compound  space group  theory  remark  energy of mixing from CsPbCl3 and CsPbBr3 in the Pm-3m structure [meV/atom]
CsPbBrCl2 perovskite  P4/mmm  DFT (r2SCAN)  doubtful: the cell and its end members may not have kept one structure  1.946